Calculated properties

| Crystal | Space group | System | Method | Remark | Result |
|---|---|---|---|---|---|
| monoclinic zirconium dioxide | P2_1/c, No. 14 | gallium on the zirconium site adjacent to germanium on the zirconium site (Ga_Zr–Ge_Zr), charge 0, spin 1/2, about C1 symmetry, nucleus: O with 1 Ge at 1.88 Å and 1 Zr at 2.37 Å, with the most spin | hybrid DFT (HSE06) | a lower, rearranged state exists | a_iso(¹⁷O) -74.4 MHz; ¹⁷O dipolar hyperfine coupling T (A∥ = a_iso + 2T) -94.5 MHz; quadrupolar coupling constant χ of oxygen-17 10.0 MHz; asymmetry of the EFG tensor 0.80; N↑ − N↓ in the atom's Voronoi cell 0.604 electrons; net s-electron spin within the atom's projector augmented-wave sphere 0.013 electrons |
| cyclo[C(CCH2)CHCHCHCH] adsorbed on Ru/Si-terminated CsCl-type RuSi(110) precovered with 14.4 Si per nm² | - | supercell area of 0.97 nm² | rev-vdW-DF2 | this method missed its lab check on clean surfaces | adsorption energy E_ads (negative = bound) -2.41 eV; adsorption energy difference from the bare surface (positive if weaker) 0.19 eV |
| the aqueous oxidation of the Si-Si bond of Si(SiH3)F2-SiH3 (a cluster model of silicon) by H2O2 | - | 6 further explicit waters, etchant at 1 mol/L, multistep oxidation | ωB97M-V/C-PCM//B3LYP-D4 | this method missed its lab check; the change with temperature is unreliable | log10 of the Eyring rate constant per bond (s⁻¹) at 80 °C and 1 M etchant 0.3 |
| hydrogen-terminated silicon (111) surface (one H per topmost atom) after uptake of 1.7 HF per square nanometer | - | recoil ejection of H from the surface, hydrogen at the very top of the slab, attached through 1 H–Si bond, recoiling perpendicularly outward, 0 K, 1.15 nm² cell | RPBE on r2SCAN geometries | the same calculation in r2SCAN missed its lab check on differences between elements' cohesive energies | single-point removal energy of neutral H with no geometry optimization 3.71 eV |
| wurtzite cadmium selenide | - | niobium on the cadmium site (Nb_Cd) | DD-RSH-CAM | - | no-phonon line energy for electron trapping by the defect in charge state +2 1.38 eV; structural relaxation energy after a defect of charge +2 captures an electron 0.34 eV; ⟨ħω⟩ (e⁻ capture, initial q = +2) 24 meV; lower bound on the electron–phonon coupling strength (Huang–Rhys S) for electron capture at defect charge +2 13.9; classical barrier for nonradiative electron capture in the +2 charge state 0.81 eV; peak emission energy E_em for electron capture at charge +2 (if radiative) 1.04 eV |
| fluorinated bixbyite Y2O3(111) with 3.1 F/nm² | - | ligand transfer F* + Al(CH3)3 → CH3* + AlF(CH3)2, which hands CH3 to a top Y atom (originally bonded to 3 O and 3 F), 1.94 nm² supercell | r2SCAN+rVV10 | this method missed its lab check on barriers; a higher saddle may lie on the way; a lower path may exist; the barrier may be largely the molecule's release from another site; the saddle may be that of another motion | transition-state energy relative to the separated reactants 0.31 eV |
| RuF5* → RuF4* + F* on Ru(0001) already carrying 13.8 × 10¹⁴ Al adatoms/cm² | - | 1.02 nm² cell | harmonic transition-state theory on RPBE//rev-vdW-DF2 | an adsorbed state may be short-lived; it may split as it lands; may be too fast, as any rise to the separated fragments isn't counted; further bonds break past the saddle | log10 k_fwd (s⁻¹) at 200 °C 13.0; log10 k_fwd (s⁻¹) at 300 °C 13.1; log10 k_fwd (s⁻¹) at 400 °C 13.1 |
| amorphous HfO2 with a surface fluorine density of 6.7 nm⁻² | - | surface Hf atom (bonded to 3 O and 3 F, and to Cl of the adsorbate; 2.7 Å below the adsorbate-free surface's top heavy atom) beside intact adsorbed TaCl5, surface concentration Γ = 0.84 nm⁻² | HSE06 ΔSCF on r2SCAN+rVV10 geometries | its lab check passed, but had no case like this; one small patch, and a learned potential made the glass; the surface is metastable, as it has a lower form; less sure for a transition metal in a compound | E_B(Hf 4f7/2) − E_B(substrate Hf 4f7/2) 0.77 eV |
| H interstitial near the HfO2/GaN(0001) interface | - | 1.2 Å into the GaN from interface 1, the Ga face, (0001), of GaN against HfO2, bonded to 1 N at charge +1, bonded to 1 Ga + 1 Hf at charge -1 | DFT (r2SCAN) | one site in one model; its depth differs with its charge; the same calculation in HSE06 missed its lab check | trap energy E_T − E_V for the +1/-1 transition, with respect to the GaN valence band 1.41 eV |
| F-43m GaSb containing 2.7×10²⁰ cm⁻³ of Se_Sb defects (1.56% of Sb sites) | - | periodically repeated neutral impurity, at the pure host's r2SCAN+rVV10 lattice constants, SOC not included | TASK on r2SCAN geometries | not checked against measurements | number of free electrons donated by each dopant atom 1 |
| amorphous In-Ga-Zn oxide (In:Ga:Zn = 1:1:2) | - | O atom (bonded to 2 In and 2 Zn; 3.84 Å from the defect) at an O vacancy (charge 0; the missing O was bonded to 1 In, 1 Ga and 2 Zn; nearest metals Zn at 1.8 Å, In at 1.9 Å, Zn at 1.9 Å, Ga at 2.5 Å and Zn at 3.4 Å) | DFT (r2SCAN) | such values missed their lab check; a learned potential made the glass | NQCC C_Q for ¹⁷O -1.21 MHz; asymmetry η_Q of the quadrupole coupling tensor 0.80 |
| Ir at the Σ19 (116)[1-10] symmetric tilt grain boundary in bcc Mo | - | one solute atom per 0.61 nm² | DFT (r2SCAN) | this method missed its lab check | segregation energy at the most stable site, relative to a substitutional site in bulk Mo (negative = favorable segregation) -1.58 eV |
| HfO2 (polar orthorhombic, No. 29) doped with Sr and Nb on 3.12% and 6.25% of the cation sites respectively | - | zero external stress, one Hf29Nb2SrO64 SQS supercell, one domain, index 1 for the long axis and 3 for the polar axis, pointing along P relative to fluorite | r2SCAN+rVV10 | not checked against measurements | C44 94 GPa; C55 94 GPa; C66 135 GPa |
| amorphous In2O3 | - | O atom (bonded to 4 In; 3.41 Å from the defect) at an O vacancy (charge +2; the missing O was bonded to 3 In; nearest metals In at 2.2 Å, In at 2.4 Å, In at 2.6 Å, In at 3.0 Å and In at 3.4 Å) | HSE06 on r2SCAN geometries | such values missed their lab check; a learned potential made the glass | NQCC C_Q for ¹⁷O -2.56 MHz |
| bare Pnma-NiSi(010) (shortest cell edge along b) | - | surface Si atom (bonded to 4 Ni and Si, and to N of the adsorbate; level with the adsorbate-free surface's top heavy atom) beside intact adsorbed tBuNH2, surface concentration Γ = 0.89 nm⁻² | r2SCAN+rVV10 | the thin slab distorts; the surface is metastable, as it has a lower form | min. Si-Ni bond distance 2.24 Å; max. Si-Ni bond distance 2.40 Å; Si–Si bond length 2.45 Å; bond length between surface Si and adsorbate N 1.93 Å |
| bulk solid phase of LaF3 | P-3c1 | etch reaction LaF3(s) + 2 H2O(g) → LaF(OH)2(g) + 2 HF(g) | RPBE//r2SCAN+rVV10 | only r2SCAN+rVV10 has a lab check's verdict | overall energy of reaction per atom etched 3.85 eV |
| normal-density SiO2 continuous random network generated by bond switching | - | reaction Si-O + HCl → Si-Cl + H-O of one molecule with one Si-O bond, for one 1.64 Å Si–O bond chosen for its low-energy transition state, attacked Si coordinated by 4 O, leaving O by 2 Si, Si–O–Si angle 113° | PBE0-D3(BJ) on r2SCAN+rVV10 geometries | the same calculation in r2SCAN+rVV10 missed its lab check on reaction energies; the glass is a bond-switching model | overall reaction energy from the free gas molecule and guest-free glass to the product (negative if downhill) 0.37 eV |
| GaN (P63mc) at a doping level of 2.7×10²¹ cm⁻³ (6.25% substitution of Ga by Pb) | - | neutral dopants arranged periodically, fixed undoped r2SCAN cell, without spin-orbit interaction | TASK on r2SCAN geometries | not checked against measurements; its carriers are neither clearly free nor bound; the conduction band edge is ill-defined | ΔE on doping (lowest sublevel of the split CB edge, majority spin) -1.336 eV; spectral weight of the lowest CBM-derived majority-spin level 50 %; change in energy on doping of the second-lowest component of the split majority-spin conduction band edge 0.605 eV; majority-spin spectral weight of the second-lowest level of the split bottom of the conduction band 48 % |
| amorphous In-Ga-Zn oxide (In:Ga:Zn = 3:2:1) | - | In atom (bonded to 6 O; 3.29 Å from the defect) at an O vacancy with one H 3.5 Å away (charge -1; as H on metal; the missing O was bonded to 1 Ga and 3 Zn; the metals nearest to the vacant site are Zn at 1.5 Å, Ga at 1.7 Å, Zn at 2.0 Å, In at 3.3 Å and Ga at 3.5 Å) | LAK on r2SCAN geometries | such values missed their lab check, which had only other elements; a learned potential made the glass; metals trap two of the electrons, and in HSE06 such forms are almost never as stable as charge +1 | C_Q(¹¹⁵In) 185 MHz |
| polar orthorhombic (Pca21) ZrO2 with La on 6.25% of the cation sites and Cl on 3.12% of the anion sites | - | 0 GPa, one Zr30La2O62Cl2 quasirandom supercell, spatially uniform +P to −P switching, cross-plane oxygen motion through Pbcm | DFT (PBEsol) | not checked against measurements | switching barrier E_b 107.4 meV per formula unit; ΔE(reversed − initial), same dopant site occupancy 24.2 meV per formula unit; switched charge density along c divided by two (P_s) 61.8 μC/cm2 |
| gallium zinc oxide (amorphous, 1 Ga per 2 Zn) | - | O atom (neighbours Ga at 1.78 Å (which has 4 O), Ga at 1.80 Å (4 O), Zn at 2.44 Å (5 O)), quench 7, defect-free, rearranged to lower energy, 1 eV broadening, energies calibrated to expt. ZnO peak | r2SCAN with half a core hole | such values missed their lab check; a learned potential made the glass | rising-edge energy at 0.25 Mb in the O K-edge absorption spectrum 531.80 eV; O K-edge XAS intensity-weighted average energy (IWAE, 528–548 eV) 538.92 eV; photon energy of the 1st of 2 absorption maxima at the oxygen K edge 536.5 eV; energy position of oxygen K-edge XANES peak 2 of 2 540.6 eV |
| C-type scandia | - | Al_i diffusion, path: the lowest for long-range travel, charge +3 | DFT (r2SCAN) | not checked against measurements | barrier height for migration 1.69 eV |
| Br atom elimination from WCl2Br3 upon gas-phase electron capture to leave the WCl2Br2⁻ anion | - | - | CCSD(T)//ωB97X-D3(BJ) | not checked against measurements; some of this molecule's thresholds have a large triples correction | thermochemical threshold at 0 K -0.28 eV |
| wurtzite GaN | P63mc | Sc on Ga's site next to a vacancy of Ga, charge -3, atom: Sc with 4 N at 1.93 to 2.18 Å, part of the defect | HSE06 ΔSCF on r2SCAN geometries | such values missed their lab check, which had only other elements | ΔE_B(Sc 2p) relative to Sc_Ga (q = 0) -1.64 eV |
| 3R-molybdenum disulphide | R3m, No. 160 | cerium on the molybdenum site (Ce_Mo) | hybrid DFT (HSE06) | less sure for a partly filled d or f shell; not checked against measurements | transition level ε(1−/2−) measured from the VBM 0.31 eV; transition level ε(1−/2−) measured down from the CBM 0.98 eV |
| HZO | Pc, No. 7 | aluminum on the zirconium site adjacent to fluorine on the oxygen site (Al_Zr–F_O), polar orthorhombic phase, Hf and Zr in alternate (001) planes, charge +1, spin 1/2, on the O site with 2 Hf and 1 Zr at a mean 2.11 Å, about C1 symmetry, nucleus: Hf with 7 O at 2.05 to 2.29 Å, 3.64 Å from the atom with the most spin | DD-PBE0 on HSE06 geometries | a lower, rearranged state exists | N↑ − N↓ in the atom's Voronoi cell -0.001 electrons |
| gaseous B(AsH3) | - | name: (arsine)boron | G0W0@ωB97X-D3(BJ)//ωB97X-D3(BJ) | not checked against measurements | binding energy of occupied level 7, counted from the highest, with levels of like energy grouped 14.7 eV; binding energy of occupied level 8, counted from the highest, with levels of like energy grouped 21.7 eV |
| clean wurtzite ZnO(10-10) | - | W atom (in F4W; bonded to 4 F, and to 2 O of the surface) of the adsorbed product of the step WF5* → WF4* + F* (earlier: WF6 dissociates at its bond to F), surface concentration Γ = 0.75 nm⁻² | r2SCAN ΔSCF on r2SCAN+rVV10 geometries | not checked against measurements; the product may have lower forms; less sure, as electrons probably drifted into a level that the hole pulls down; less sure for a transition metal in a compound | E_B(W 4f7/2) − E_B(W 4f7/2 of W bonded to 6 F in gas-phase WF6) -4.42 eV; final-state contribution to the W 4f7/2 core-level shift relative to W bonded to 6 F in gas-phase WF6 -2.45 eV |
| indium gallium oxide (amorphous, 3 In per 1 Ga) | - | In atom (neighbours O at 2.06, 2.08, 2.10, 2.16 and 2.32 Å; nearest metal In at 3.22 Å), melt-quench model no. 6, without defects | LAK ΔSCF on r2SCAN geometries | not checked against measurements; a learned potential made the glass | ΔE_B(In 3d) with respect to the pristine-film In average -0.22 eV |
| wurtzite AlN | P63mc | C on N's site next to C on N's site, charge -1, spin 1/2, about Cs symmetry, nucleus: Al with 3 N at 1.89 to 1.92 Å and 1 C at 1.92 Å, 1.92 Å from the atom with the most spin, mean of 2 alike | PBEsol on HSE06 geometries | - | ²⁷Al C_Q -6.12 MHz; N↑ − N↓ in the atom's Voronoi cell 0.023 electrons |
| rhombohedral yttrium oxyfluoride | - | lead on the yttrium site (Pb_Y) | r2SCAN with HSE06 band edges | this method missed its lab check | maximum stable charge state, q_max 1 e; lower limit of the stable charge states -1 e |
| amorphous 2:1:3 indium-gallium-zinc oxide | - | O atom (bonded to 1 In, 1 Ga and 2 Zn; 3.23 Å from the defect) at interstitial H (charge -1; as a hydroxyl; nearest metals Zn at 2.4 Å, Ga at 2.5 Å, Ga at 2.5 Å, Ga at 2.6 Å and Zn at 3.3 Å) | DFT (r2SCAN) | such values missed their lab check; a learned potential made the glass; metals trap two of the electrons, and in HSE06 such forms are almost never as stable as charge +1; includes a lasting rearrangement of the glass | NQCC C_Q for ¹⁷O -3.80 MHz; asymmetry η_Q of the quadrupole coupling tensor 0.81 |